{"compound": "trigonal Cs2CaMnI6", "space_group": "P-3m1", "method": "r2SCAN+SOC", "local orbital moment on Mn with [0.16 0.33 1] as the spin quantisation axis [μB]": 0.028, "local orbital moment on I with [0.16 0.33 1] as the spin quantisation axis [μB]": 0.002, "m_orb(Mn) for M ∥ a [μB]": 0.027, "m_orb(I) for M ∥ a [μB]": 0.002}
{"compound": "orthorhombic HfTi2Ge", "space_group": "Cmcm", "method": "r²SCAN", "energy above hull (E_hull) [meV/atom]": 4}
{"compound": "orthorhombic SrLaAuS3", "space_group": "Cmcm", "method": "r2SCAN+SOC", "intrinsic Saa(900 K) [μV/K]": -693, "Seebeck tensor component Sbb at 900 K without doping [μV/K]": -812, "Seebeck coefficient along c at zero doping and T = 900 K [μV/K]": -732}
{"compound": "double perovskite Ca2InOsO6", "system": "189Os Mössbauer spectrum", "method": "r²SCAN", "Os quadrupole coupling constant [mm/s]": -1.76, "EFG Vzz (Os) [×10²¹ V/m²]": -2.46}
{"compound": "diamond cubic Si", "space_group": "Fd-3m", "system": "cadmium on a lattice site (Cd_{Si})", "method": "DD-RSH-CAM", "(1+/0) donor level above the valence band [eV]": 0.28, "(1+/0) donor level below the conduction band [eV]": 0.80, "(0/1−) acceptor level above the valence band [eV]": 0.59, "(0/1−) acceptor level below the conduction band [eV]": 0.50, "(1−/2−) double acceptor level above the valence band [eV]": 1.07, "(1−/2−) double acceptor level below the conduction band [eV]": 0.01, "experimental value": "Si (Fd-3m): defect level above the valence band = 0.5 eV (for Cd, acceptor, substitutional, activation energy), defect level below the conduction band = 0.45 eV (for Cd, acceptor), defect level above the valence band = 510 meV (single crystal, for Cd, double acceptor, 0/- level, substitutional, Poole-Frenkel corrected, assuming capture cross section varies as T^-2, DLTS), defect level below the conduction band = 0.45 eV (for Cd, double acceptor, doubly charged level)"}
{"compound": "orthorhombic SrZnSb2", "space_group": "Pnma", "method": "r2SCAN+SOC", "remark": "The undoped crystal's own electrons and holes change the coefficient by 10 μV/K or more up to 10²⁰ per cm³ at 300 K, up to 10²⁰ at 600 K and up to 10²¹ at 900 K, and the second set's often at heavier doping and lower temperature too. Those values, of which some even have their sign reversed, hang on the overlap, and on giving electrons and holes the same relaxation time. r2SCAN can close a real gap", "undoped conductivity σ along lattice vector a divided by scattering time τ at room temperature [×10¹⁸ per Ω m s]": 6.6, "undoped conductivity σ along lattice vector a divided by scattering time τ at 600 K [×10¹⁸ per Ω m s]": 8.9, "undoped conductivity σ along lattice vector a divided by scattering time τ at 900 K [×10¹⁸ per Ω m s]": 10, "intrinsic σ/τ along b at room temperature [×10¹⁸ per Ω m s]": 8.6, "intrinsic σ/τ along b at 600 K [×10¹⁸ per Ω m s]": 20, "intrinsic σ/τ along b at 900 K [×10¹⁸ per Ω m s]": 41}
{"compound": "monoclinic Fe4CoIr", "space_group": "C2/m", "method": "r2SCAN+SOC", "local orbital moment on Co with [1 0 0.28] as the spin quantisation axis [μB]": 0.072, "local orbital moment on Ir with [1 0 0.28] as the spin quantisation axis [μB]": 0.089, "local orbital moment on Co with [0.09 0 1] as the spin quantisation axis [μB]": 0.075, "local orbital moment on Ir with [0.09 0 1] as the spin quantisation axis [μB]": 0.103}
{"compound": "monoclinic MgBeS2", "space_group": "Cm", "method": "r²SCAN", "maximum phonon gap [cm^-1]": 6}
{"compound": "La2Hf2O7 pyrochlore", "system": "hafnium interstitial (Hf_{i}), Δμ at the growth limit of lowest defect ΔHf", "method": "r2SCAN with HSE06 band edges", "remark": "further charges may be stable", "formation energy for EF in the middle of the band gap [eV]": -0.31}
{"compound": "Hf4AuAlC2", "space_group": "P-6m2", "system": "197Au Mössbauer spectrum", "method": "r²SCAN", "quadrupolar splitting for Au [mm/s]": -4.37, "EFG Vzz (Au) [×10²¹ V/m²]": -41.2, "quadrupole asymmetry parameter for gold": 0.00}
{"compound": "monoclinic Mn4SnO8", "space_group": "C2/m", "method": "r²SCAN", "Curie–Weiss temperature [K]": -296}
{"compound": "tetragonal Ti6IrPd", "space_group": "I4/mmm", "system": "193Ir Mössbauer spectrum", "method": "r²SCAN", "quadrupolar splitting for Ir [mm/s]": -4.19, "EFG Vzz (Ir) [×10²¹ V/m²]": -27.2, "quadrupole asymmetry parameter for iridium": 0.00}
{"compound": "tetragonal V4MnRh5", "space_group": "P4/mmm", "method": "r2SCAN+SOC", "MAE/V [MJ/m³]": -0.063, "magnetocrystalline energy [meV per magnetic atom]": -0.011}
{"compound": "Co(SO4)2", "space_group": "C2/m", "system": "at 300 K", "method": "r2SCAN+U+rVV10", "four-phonon share of heat-carrying phonon scattering in per cent": 19, "100 × κC/(κP + κC)": 3}
{"compound": "rhombohedral Ba4Se3", "space_group": "R-3m", "method": "r2SCAN+rVV10", "partial DOS of Ba 5d states at EF per eV and Ba atom": 0.39, "partial DOS of Se 4p states at EF per eV and Se atom": 0.020}
{"compound": "tetragonal Sc2Ti2GeSi", "space_group": "P4mm", "system": "neutral scandium vacancy defect (Vac_{Sc}), 1a site (0, 0, 0), Sc-rich conditions", "method": "r²SCAN", "remark": "ends as Ti on Sc's site beside a vacancy of Ti", "change in total magnetic moment [μB]": 1.7}